Simulation summary

Compound  Space group  System  Method  Result
PtSe4Ti  C2/m  2D form, 1L nanosheet  optB88-vdW  cleavage energy 0.41 J/m2
Ni4ZnAl3  P4/mmm  (110) surface, 10.1 Å film  r2SCAN meta-GGA  density of states within about 0.2 eV of the Fermi level 0.549 states/eV per atom
rhombohedral bismuth selenide  -  titanium substitutional on bismuth (Ti_Bi), 1/14 substitution  HSE06+D3(BJ)  calculated gap between filled and empty levels 0.686 eV; net spin moment of the cell 1 μB; largest spin moment on one atom 0.923 μB
Mo3Ta2  I4/mmm  vanadium substitutional on molybdenum (14-fold site), 1/15 substitution  r2SCAN+SOC  density of states within about 0.4 eV of the Fermi level 0.618 states/eV per atom
Mo3N4Nb  P3m1  carbon substitutional on nitrogen (C_N) (site 4 of 8), 4.17% C-doped  HISS  density of states within about 0.4 eV of the Fermi level 0.254 states/eV per atom
C3V4  R-3m  (10-11) slab, slab thickness = 7.5 Å  r2SCAN meta-GGA  mean distance to the nearest neighbour 1.950 Å; distance between the film's outermost nuclei 7.073 Å; shortest distance between two atoms 1.879 Å
In3IrPdTi3  P-6  zirconium substitutional on titanium (Zr_Ti), 1/9 substitution  r2SCAN meta-GGA  substitution energy -0.33 eV
Mo3S3Se5Ta  P3m1  neutral copper in an interstitial position (Cu_i), cell size N_atoms = 36  HSE06 hybrid DFT  density of states within about 0.4 eV of the Fermi level 0.143 states/eV per atom